Si⁰–Si²⁺–O diffusion pathway for antimony at the interface between (111) silicon and SiO2 (model A, entry 20: Si–Si = 2.39 Å, Si–O–Si = 135°) subjected to -7.0% strain; PET-MAD (a learned potential); formation energy with respect to the atom in crystalline silicon 3.63 eV; net energy change on hopping -0.313 eV
As diffusion along Si⁴⁺–N_O–Si⁴⁺ in a-SiO2 (model G, crossing 21, ∠Si–O–Si = 130°); PET-MAD (a learned potential); formation energy with respect to the atom in crystalline silicon 1.81 eV; diffusion barrier 0.179 eV
Si hopping along Si⁴⁺-O-Si⁴⁺ in amorphous SiO2 with an oxygen vacancy (across 27: Si-O-Si 132°); PET-MAD (a learned potential); formation energy with respect to the atom in crystalline silicon 2.28 eV; net energy change on hopping -0.209 eV
Pb hop via O-Si⁴⁺-O (Si(001)/SiO2 interface, model A, around site 8, ∠Si-O-Si 134°/125°, strain +0.7%); r2SCAN (VASP, on a learned potential's structure); formation energy with respect to the atom in crystalline silicon 2.93 eV; net energy change on hopping -0.848 eV
germanium diffusion via the Si⁰-Ge-CH2 pathway with Ge on the Si³⁺ site and CH2 on the O site in Si(110)/SiO2 interface model G (entry 7, d(Si-Si) = 2.42 Å, ∠Si-O-Si = 128°) at a strain of +4.0%; HSE06; formation energy with respect to the atom in crystalline silicon 1.91 eV; net energy change on hopping 0.0111 eV
P hopping along Si⁰-Si³⁺-O at a Si(110)/SiO2 interface, model C (entry 40: Si-Si 2.34 Å, Si-O-Si 140°); HSE06 (VASP, on a learned potential's structure); formation energy with respect to the atom in crystalline silicon 2.58 eV; net energy change on hopping 0.933 eV
Si hopping along Si⁰-Ge(for Si³⁺)-O at a Si(110)/SiO2 interface, model G (entry 7: Si-Si 2.42 Å, Si-O-Si 128°) at +4.0% strain; PET-MAD (a learned potential); formation energy with respect to the atom in crystalline silicon 2.08 eV; net energy change on hopping -0.683 eV
Ge hopping along Si⁰-Si²⁺-O at a Si(110)/SiO2 interface, model D (entry 25: Si-Si 2.35 Å, Si-O-Si 134°); PET-MAD (a learned potential); formation energy with respect to the atom in crystalline silicon 2.28 eV; diffusion barrier 1.35 eV
interfacial As diffusing along the S-Si(IV)-O pathway at SiO2/Si(111) with S in place of one O (model D, around site no. 27, θ(Si-O-Si) = 148° and 131°); PET-MAD (a learned potential); formation energy with respect to the atom in crystalline silicon 3.63 eV; net energy change on hopping 0.463 eV
Si hopping along Si⁰-Si²⁺-NH(for O) at a rough Si(001)/SiO2 interface (entry 27: Si-Si 2.45 Å, Si-O-Si 142°) at +1.7% strain; PET-MAD (a learned potential); formation energy with respect to the atom in crystalline silicon 2.80 eV; net energy change on hopping -0.410 eV
S migration along Si²⁺–O–Ge (Ge substituting for Si⁴⁺) at the Si(001)/SiO2 interface (model A, across 15, ∠Si–O–Si = 142°); PET-MAD (a learned potential, repeats: 2x2x1); formation energy with respect to the atom in crystalline silicon 1.64 eV; net energy change on hopping -0.179 eV
S diffusion along Si⁴⁺–O–Si⁴⁺ in a-SiO2 (model A, crossing 28, ∠Si–O–Si = 140°); HSE06; formation energy with respect to the atom in crystalline silicon 1.65 eV; net energy change on hopping 0.273 eV; diffusion barrier 0.804 eV
Rb hop via O-Si⁴⁺-O (Si(111)/SiO2 interface, model A, around site 4, ∠Si-O-Si 124°/127°, strain -2.4%); PET-MAD (a learned potential); formation energy with respect to the atom in crystalline silicon -4.68 eV; net energy change on hopping -1.83 eV
H jump between two O neighbors of Si⁴⁺ at a thick (001) Si/SiO2 interface (structure D, around site 16, Si-O-Si = 131° and 139°); HSE06; formation energy with respect to the atom in crystalline silicon -0.0157 eV; net energy change on hopping 0.599 eV; diffusion barrier 1.21 eV
Si hopping along C(for Si⁰)-Si²⁺-O at a Si(001)/SiO2 interface, model B (entry 46: Si-Si 2.34 Å, Si-O-Si 150°) at +1.4% strain; PET-MAD (a learned potential); formation energy with respect to the atom in crystalline silicon 2.77 eV; net energy change on hopping 1.25 eV
germanium migrating along the O-Pb-O linkage with lead in place of Si(IV) at a rough interface between Si(001) and SiO2 (around site 25, Si-O-Si angles of 146° and 135°); PET-MAD (a learned potential); formation energy with respect to the atom in crystalline silicon -2.57 eV; net energy change on hopping 2.52 eV